First-principles data

| compound | space group | case | theory | remark | result |
|---|---|---|---|---|---|
| rhombohedral LaAlO3 | R-3c | Ag migration by the interstitial mechanism, path: the lowest for long-range travel, charge +1 | r2SCAN | rough, as the host's stress is far from linear; a rival form or path lies close; not checked against measurements | migration barrier at a hydrostatic volumetric strain of -1.5% 1.454 eV; migration barrier at a hydrostatic volumetric strain of +1.5% 1.258 eV; migration energy at +2% biaxial strain in the (001) plane 1.284 eV |
| anatase TiO2(001) ALD starting surface with 4.7 terminal hydroxyls (OH) per nm² | - | reaction O-Ti(OiPr)3* → O-TiH(OiPr)2* + Me2C=O (β-hydride elimination; following O-H* + Ti(OiPr)4 → O-Ti(OiPr)3* + iPrOH; the grafted Ti is bonded to one O and one OH of the surface), periodic surface cell, 1.28 nm² | r2SCAN+rVV10 | the saddle may be that of another motion | R(Ti-H) in the transition-state geometry, new bond 1.74 Å; R(C-H) in the transition-state geometry, bond broken 2.28 Å; R(Ti-O) in the transition-state geometry, bond broken 2.15 Å; minimum possible magnitude of the imaginary frequency at the saddle point 93 cm⁻¹ |
| the gas-phase protolysis RuO(NH2)2F2 + NH3 → RuO(NH2)3F + HF | - | - | transition-state theory with Eckart tunneling on ωB97M-V//ωB97X-D3(BJ) (ωB97X-V for some structures) | this method missed its lab check on rates | log10 of the high-pressure-limit rate constant (cm³ molecule⁻¹ s⁻¹) at 100 °C -18.4; log10 of the high-pressure-limit rate constant (cm³ molecule⁻¹ s⁻¹) at 200 °C -17.5; log10 of the high-pressure-limit rate constant (cm³ molecule⁻¹ s⁻¹) at 300 °C -16.8; log10 of the high-pressure-limit rate constant (cm³ molecule⁻¹ s⁻¹) at 400 °C -16.3 |
| SiO2 on the polar faces of 4H-SiC | - | O atom (bonded to 3 Si at 1.89 to 1.92 Å; 0.3 Å from the defect's centre; 0.9 Å into the 4H-SiC from the interface at the Si face (0001) of 4H-SiC) at a C vacancy (charge +2; 1.3 Å into the 4H-SiC from the interface at the Si face (0001) of 4H-SiC) in a stack | r2SCAN ΔSCF on HSE06 geometries | atoms' shifts narrowly missed their lab check; one small model of the interface; atoms move off their sites; includes this model's interface dipole | oxygen 1s binding energy minus its average over the interior of the amorphous SiO2 lacking the defect 1.60 eV |